compound  space group  case  method  remark  result
amorphous In-Ga oxide (In:Ga = 3:1)  -  O atom (of a hydroxyl; neighbours Ga at 1.91 Å (which has 4 O), In at 2.23 Å (6 O); H at 0.995 Å; 1.0 Å from the defect) at interstitial H (charge -1; as a hydroxyl; nearest metals Ga at 2.3 Å, In at 2.7 Å, In at 2.8 Å, In at 2.9 Å and In at 3.1 Å)  HSE06 on r2SCAN geometries  such values missed their lab check; a learned potential made the glass; metals trap two of the electrons, and in HSE06 such forms are almost never as stable as charge +1; includes a lasting rearrangement of the glass; the sign means little, as η is near 1  C_Q (e²qQ/h) of ¹⁷O -3.39 MHz; asymmetry parameter of the nuclear quadrupole interaction 0.93
amorphous Ga-Zn oxide (Ga:Zn = 1:1)  -  O atom (bonded to 1 Ga and 2 Zn at 1.83 to 1.93 Å), defect-free, quenched sample 7  r2SCAN meta-GGA  such values missed their lab check; a learned potential made the glass  C_Q (e²qQ/h) of ¹⁷O 5.99 MHz; asymmetry parameter of the nuclear quadrupole interaction 0.52
reaction Ru(Me-amd)2(CO)2* → Ru(CH3NC(CH3)NCH2)(Me-amd)(CO)2* + H* on Ru(0001) precovered with 5.7 NH per nm²  -  1.59 nm² cell, Me-amd: N,N'-dimethylacetamidinate  harmonic transition-state theory on rev-vdW-DF2  this method missed its lab check on clean surfaces' barriers; may be too fast, as any rise to the separated fragments isn't counted  lg(k_fwd/s⁻¹) at 200 °C 9.7; lg(k_fwd/s⁻¹) at 300 °C 10.3; lg(k_fwd/s⁻¹) at 400 °C 10.8; log10 of the reactive uptake coefficient at 300 °C, excluding site blocking by the layer 0.0
amorphous Ga-Zn oxide (Ga:Zn = 2:1)  -  O atom (bonded to 2 Ga and 2 Zn; 3.98 Å from the defect) at an O vacancy with two H 3.4 and 5.8 Å away (charge +2; as one H on metal and a hydroxyl; the missing O was bonded to 2 Ga and 1 Zn; the metals nearest to the vacant site are Ga at 1.7 Å, Ga at 2.0 Å, Zn at 2.2 Å, Ga at 3.3 Å and Zn at 3.4 Å)  LAK on r2SCAN geometries  such values missed their lab check; a learned potential made the glass; includes a lasting rearrangement of the glass  C_Q (e²qQ/h) of ¹⁷O -2.72 MHz
HfZrO₄ (hafnium zirconate)  Pc  complex of the oxygen vacancy and tantalum on the hafnium site (V_{O}–Ta_{Hf}), polar orthorhombic phase, Hf and Zr in alternate (001) planes, charge -3, on the O site with 2 Zr at 2.04 to 2.16 Å and 1 Hf at 2.13 Å, atom: Zr with 6 O at 2.20 to 2.48 Å and 1 Ta at 2.79 Å, 1.8 Å from the defect  r2SCAN ΔSCF  such values missed their lab check, which had only other elements; less sure, as charge may have moved towards the hole  ΔEB(Zr 3d) relative to the perfect crystal -2.83 eV; screening contribution to the Zr 3d binding-energy shift with respect to the pristine crystal -1.18 eV
α-cristobalite SiO₂(101) surface with 4.9 single silanol groups per nm²  -  band of the O-H stretch of weakly hydrogen-bonded OH bonded to Si (the 2nd highest in wavenumber of 3 such; 2 modes per cell) at the reacting site after the step O-H* + HfCp2Cl2 → O-Hf(C5H5)2Cl* + HCl, simulation cell of 1.6 nm²  r2SCAN+rVV10  such values missed their lab check in r2SCAN+rVV10; the product may have lower forms  harmonic frequency ω of the band's lowest-frequency mode 3722 1/cm; harmonic frequency ω of the band's highest-frequency mode 3740 1/cm
cubic BAs  F-43m  Fe on B's site, in its lowest form at each charge  HSE06 hybrid DFT  the spin is unsure; not checked against measurements  hydrostatic strain-induced shift in formation energy for charge state q = 0 at ΔV/V = -1.5% 216 meV; hydrostatic strain-induced shift in formation energy for charge state q = 0 at ΔV/V = +1.5% -211 meV; ΔEf at -2% biaxial strain in the (001) plane, lowest-energy defect orientation, q = 0 419 meV; ΔEf at +2% biaxial strain in the (001) plane, lowest-energy defect orientation, q = 0 -443 meV; formation enthalpy change of the defect in charge state 0 with uniaxial loading along [110] to -1% strain, preferred orientation 103 meV; formation enthalpy change of the defect in charge state 0 with uniaxial loading along [110] to +1% strain, preferred orientation -110 meV
MgZnSe₂  P4̄m2  chlorine interstitial (Clᵢ), chemically ordered alloy  r2SCAN+rVV10  a lower state may be missing  unpaired-spin count for q = 0 1; unpaired-spin count for q = -1 0.0
a-In-Zn-O (cation ratio In:Zn = 2:1)  -  nearest metal to an H on metal at two interstitial H from a split H2 (charge 0)  r2SCAN ΔSCF  not checked against measurements; a learned potential made the glass  avg. ΔBE(Zn 2p) (4 Zn sites, vs. mean Zn BE of the defect-free film) 0.18 eV; min. ΔBE(Zn 2p) (4 Zn sites, vs. mean Zn BE of the defect-free film) 0.06 eV; maximum ΔEB(Zn 2p) over 4 Zn-occupied sites, referenced to the mean for Zn in the defect-free film 0.45 eV; Zn 2p ΔBE spread (1σ over the 4 selected sites that are Zn) 0.18 eV
fluorinated β-Ga₂O₃(010), 2.9/nm² terminal F and 8.7/nm² bridging F  -  Cl atom (bonded to 2 Ga of the surface) of reacted HfCl4 (split into Cl3Hf (on F and Ga) and Cl (on Ga)), coverage 0.73 × 10¹⁴ cm⁻²  HSE06 ΔSCF on r2SCAN+rVV10 geometries  its lab check passed, but had no case like this; the surface is metastable, as it has a lower form; other products may be lower  Cl 2p3/2 core ionization energy (relative to the vacuum level of the surface with no adsorbate, calibrated using one experimental peak) 206.02 eV
amorphous multicomponent oxide with In, Ga and Zn cations in a mole ratio of 1:2:1  -  O atom (bonded to 1 In, 1 Ga and 2 Zn; 3.25 Å from the defect) at an O vacancy holding one H (charge -1; as H on metal; the missing O was bonded to 1 In, 1 Ga and 1 Zn; nearest metals Zn at 1.7 Å, Ga at 1.9 Å, In at 2.6 Å, Ga at 3.0 Å and Ga at 3.4 Å)  r2SCAN meta-GGA  such values missed their lab check; a learned potential made the glass; it may ionize in a larger cell; metals trap two of the electrons, and in HSE06 such forms are almost never as stable as charge +1  C_Q (e²qQ/h) of ¹⁷O 3.10 MHz; asymmetry parameter of the nuclear quadrupole interaction 0.29
a-In-Ga-O (cation ratio In:Ga = 1:5)  -  In atom (with a share of the trapped electrons; neighbours O at 2.15, 2.20, 2.33 and 2.34 Å; nearest metal Ga at 2.62 Å; 2.82 Å from the defect) at interstitial H (charge -1; as a hydroxyl; nearest metals Ga at 2.3 Å, Ga at 2.7 Å, Ga at 2.7 Å, Ga at 2.7 Å and In at 2.8 Å)  LAK ΔSCF on r2SCAN geometries  not checked against measurements; a learned potential made the glass; metals trap two of the electrons, and in HSE06 such forms are almost never as stable as charge +1; includes a lasting rearrangement of the glass; without the cell's charged background, about 0.2 eV higher per unit of positive charge  In 3d core-level shift (CLS) from the mean In binding energy in the pristine film -0.25 eV